[r²SCAN+rVV10] tetragonal-phase (P4mm) KNbO3(001) with RuO2-terminated SrRuO3(001) top and bottom contacts shorted together, 17 cation planes thick, ending in KO, cubic perovskite SrRuO3 strained to fit the film, abrupt single-domain model (remark: not checked against measurements): minimum principal strain of the electrode matched to the film (tensile positive) = 1.3 %, maximum in-plane principal strain applied to the electrode to match the film (positive for tension) = 1.3 %
[r²SCAN+rVV10] metal-ferroelectric-metal stack of (001)-oriented P4mm PbTiO3 and Pt(001) electrodes at zero bias, 16 cation planes thick, ending in TiO2 below and PbO above, fcc Pt strained to fit the film, abrupt single-domain model (remark: not checked against measurements): minimum principal strain of the electrode matched to the film (tensile positive) = -1.4 %, maximum in-plane principal strain applied to the electrode to match the film (positive for tension) = -1.4 %
[r²SCAN+rVV10] a shorted capacitor of wurtzite Zn0.67Mg0.33O (0001) between N-ended TiN(111) electrodes, 8 cation planes thick, ordered alloy with zigzag chains of the rarer cation, rock-salt TiN strained to fit the film, abrupt single-domain model (remark: not checked against measurements): minimum principal strain of the electrode matched to the film (tensile positive) = -6.1 %, maximum in-plane principal strain applied to the electrode to match the film (positive for tension) = -6.1 %
[r²SCAN+rVV10] tetragonal-phase (P4mm) PbTiO3(001) with SrO-terminated SrRuO3(001) top and bottom contacts shorted together, 17 cation planes thick, ending in TiO2, cubic perovskite SrRuO3 strained to fit the film, abrupt single-domain model (remark: not checked against measurements): minimum principal strain of the electrode matched to the film (tensile positive) = -1.0 %, maximum in-plane principal strain applied to the electrode to match the film (positive for tension) = -1.0 %
[r²SCAN+rVV10] a shorted capacitor of wurtzite Al0.67Sc0.33N (0001) between Al-ended IrAl(001) electrodes, 8 cation planes thick, ordered alloy with zigzag chains of the rarer cation, CsCl-type IrAl strained to fit the film, abrupt single-domain model (remark: not checked against measurements): minimum principal strain of the electrode matched to the film (tensile positive) = -5.7 %, maximum in-plane principal strain applied to the electrode to match the film (positive for tension) = -1.6 %
[r²SCAN+rVV10] parallel-plate capacitor of wurtzite-type GaN(0001) with both Mo(110) plates grounded, 8 cation planes thick, bcc Mo strained to fit the film, abrupt single-domain model (remark: not checked against measurements): minimum principal strain of the electrode matched to the film (tensile positive) = 1.3 %, maximum in-plane principal strain applied to the electrode to match the film (positive for tension) = 3.4 %
[r²SCAN+rVV10] short-circuited TiC(111)/wz-Al0.67Sc0.33N(0001)/TiC(111) heterostructure with each electrode terminated by its C plane, 8 cation planes thick, ordered alloy with zigzag chains of the rarer cation, rock-salt TiC strained to fit the film, single domain (remark: not checked against measurements): minimum principal strain of the electrode matched to the film (tensile positive) = 6.6 %, maximum in-plane principal strain applied to the electrode to match the film (positive for tension) = 7.1 %
[r²SCAN+rVV10] a shorted capacitor of polar (Pca21) HfO2 (001) between V-ended VN(111) electrodes, 8 cation planes thick, rock-salt VN strained to fit the film, abrupt single-domain model, polarization counted from cubic fluorite (remark: not checked against measurements): minimum principal strain of the electrode matched to the film (tensile positive) = 3.8 %, maximum in-plane principal strain applied to the electrode to match the film (positive for tension) = 4.1 %
[r²SCAN+rVV10] parallel-plate capacitor of wurtzite-type Al0.67Sc0.33N(0001) with both Au(111) plates grounded, 8 cation planes thick, ordered alloy with zigzag chains of the rarer cation, fcc Au strained to fit the film, abrupt single-domain model (remark: not checked against measurements): minimum principal strain of the electrode matched to the film (tensile positive) = -3.1 %, maximum in-plane principal strain applied to the electrode to match the film (positive for tension) = -2.6 %
[r²SCAN+rVV10] short-circuited Ag(111)/Hf0.5Zr0.5O2(001)/Ag(111) capacitor with a polar Pca2_1 film, 8 cation planes thick, ordered alloy, fcc Ag strained to fit the film, abrupt single-domain model, polarization counted from cubic fluorite (remark: not checked against measurements): minimum principal strain of the electrode matched to the film (tensile positive) = 4.6 %, maximum in-plane principal strain applied to the electrode to match the film (positive for tension) = 4.9 %
[r²SCAN+rVV10] metal-ferroelectric-metal stack of (001)-oriented P4mm BaTiO3 and Pt(001) electrodes at zero bias, 17 cation planes thick, ending in TiO2, at -2% biaxial strain, fcc Pt strained to fit the film, abrupt single-domain model (remark: not checked against measurements): minimum principal strain of the electrode matched to the film (tensile positive) = -1.3 %, maximum in-plane principal strain applied to the electrode to match the film (positive for tension) = -1.3 %
[r²SCAN+rVV10] parallel-plate capacitor of wurtzite-type Al0.67Sc0.33N(0001) with both W(110) plates grounded, 8 cation planes thick, ordered alloy with zigzag chains of the rarer cation, bcc W strained to fit the film, abrupt single-domain model (remark: not checked against measurements): minimum principal strain of the electrode matched to the film (tensile positive) = -4.7 %, maximum in-plane principal strain applied to the electrode to match the film (positive for tension) = 3.2 %
[r²SCAN+rVV10] parallel-plate capacitor of wurtzite-type AlN(0001) with both Pd(111) plates grounded, 8 cation planes thick, fcc Pd strained to fit the film, abrupt single-domain model (remark: not checked against measurements): minimum principal strain of the electrode matched to the film (tensile positive) = -2.6 %, maximum in-plane principal strain applied to the electrode to match the film (positive for tension) = -2.6 %
[r²SCAN+rVV10] short-circuited Pt(111)/ZrO2(001)/Pt(111) capacitor with a polar Pca2_1 film, 8 cation planes thick, fcc Pt strained to fit the film, abrupt single-domain model, polarization counted from cubic fluorite (remark: not checked against measurements): minimum principal strain of the electrode matched to the film (tensile positive) = -5.3 %, maximum in-plane principal strain applied to the electrode to match the film (positive for tension) = 5.0 %
[r²SCAN+rVV10] a shorted capacitor of wurtzite AlN (0001) between N-ended NbN(111) electrodes, 8 cation planes thick, rock-salt NbN strained to fit the film, abrupt single-domain model (remark: not checked against measurements): minimum principal strain of the electrode matched to the film (tensile positive) = -0.4 %, maximum in-plane principal strain applied to the electrode to match the film (positive for tension) = -0.4 %
[r²SCAN+rVV10] tetragonal-phase (P4mm) BaTiO3(001) with RuO2-terminated SrRuO3(001) top and bottom contacts shorted together, 17 cation planes thick, ending in BaO, cubic perovskite SrRuO3 strained to fit the film, abrupt single-domain model (remark: not checked against measurements): minimum principal strain of the electrode matched to the film (tensile positive) = 1.2 %, maximum in-plane principal strain applied to the electrode to match the film (positive for tension) = 1.2 %
[r²SCAN+rVV10] metal-ferroelectric-metal stack of (001)-oriented P4mm BaTiO3 and Ir(001) electrodes at zero bias, 17 cation planes thick, ending in TiO2, fcc Ir strained to fit the film, abrupt single-domain model (remark: not checked against measurements): minimum principal strain of the electrode matched to the film (tensile positive) = 3.1 %, maximum in-plane principal strain applied to the electrode to match the film (positive for tension) = 3.1 %
[r²SCAN+rVV10] short-circuited W(110)/Hf0.5Zr0.5O2(001)/W(110) capacitor with a polar Pca2_1 film, 8 cation planes thick, ordered alloy, at +1% biaxial strain, bcc W strained to fit the film, abrupt single-domain model, polarization counted from cubic fluorite (remark: not checked against measurements): minimum principal strain of the electrode matched to the film (tensile positive) = 1.3 %, maximum in-plane principal strain applied to the electrode to match the film (positive for tension) = 3.2 %
[r²SCAN+rVV10] orthorhombic (Pca2_1) Hf0.5Zr0.5O2(001) ferroelectric capacitor with Ta-terminated TaC(111) electrodes at zero bias, 8 cation planes thick, ordered alloy, rock-salt TaC strained to fit the film, abrupt single-domain model, polarization counted from cubic fluorite (remark: not checked against measurements): minimum principal strain of the electrode matched to the film (tensile positive) = -4.1 %, maximum in-plane principal strain applied to the electrode to match the film (positive for tension) = -3.8 %
[r²SCAN+rVV10] orthorhombic (Pca2_1) ZrO2(001) ferroelectric capacitor with Hf-terminated HfN(111) electrodes at zero bias, 8 cation planes thick, rock-salt HfN strained to fit the film, abrupt single-domain model, polarization counted from cubic fluorite (remark: not checked against measurements): minimum principal strain of the electrode matched to the film (tensile positive) = -4.9 %, maximum in-plane principal strain applied to the electrode to match the film (positive for tension) = -4.7 %
[r²SCAN+rVV10] a shorted capacitor of wurtzite Al0.67Sc0.33N (0001) between Pt(001) electrodes, 8 cation planes thick, ordered alloy with zigzag chains of the rarer cation, fcc Pt strained to fit the film, abrupt single-domain model (remark: not checked against measurements): minimum principal strain of the electrode matched to the film (tensile positive) = 1.3 %, maximum in-plane principal strain applied to the electrode to match the film (positive for tension) = 5.8 %
[r²SCAN+rVV10] short-circuited Ru(0001)/Hf0.5Zr0.5O2(111)/Ru(0001) capacitor with a polar Pca2_1 film, 6 cation planes thick, ordered alloy, hcp Ru strained to fit the film, abrupt single-domain model, polarization counted from cubic fluorite (remark: not checked against measurements): minimum principal strain of the electrode matched to the film (tensile positive) = -0.1 %, maximum in-plane principal strain applied to the electrode to match the film (positive for tension) = 2.6 %
[r²SCAN+rVV10] (001)-oriented tetragonal PbZr0.5Ti0.5O3 film (P4mm) sandwiched between shorted oxygen-terminated RuO2(101) electrodes, 11 cation planes thick, ending in PbO, ordered alloy, rutile RuO2 strained to fit the film, single domain (remark: not checked against measurements): minimum principal strain of the electrode matched to the film (tensile positive) = -5.5 %, maximum in-plane principal strain applied to the electrode to match the film (positive for tension) = 3.5 %
[r²SCAN+rVV10] a shorted capacitor of wurtzite GaN (0001) between Zr-ended ZrB2(0001) electrodes, 8 cation planes thick, AlB2-type ZrB2 strained to fit the film, abrupt single-domain model (remark: not checked against measurements): minimum principal strain of the electrode matched to the film (tensile positive) = 0.5 %, maximum in-plane principal strain applied to the electrode to match the film (positive for tension) = 0.5 %